Task: estimate the r2SCAN result for GdRuIrSi2 (#119).
Answer: resistivity times mean free path along worst axis 22.3 ×10⁻¹⁶ Ω m²

Task: estimate the r2SCAN result for Sc4BiSbN (#63).
Answer: resistivity times mean free path along worst axis 32.6 ×10⁻¹⁶ Ω m² and spin polarisation of current 6 %

Task: estimate the r2SCAN result for PdCu5Au4 (#123).
Answer: resistivity times mean free path along worst axis 11.7 ×10⁻¹⁶ Ω m²

Task: estimate the r2SCAN result for Ca3WN3 (Cmcm).
Answer: resistivity times mean free path along worst axis 66.7 ×10⁻¹⁶ Ω m² and spin polarisation of current 36 %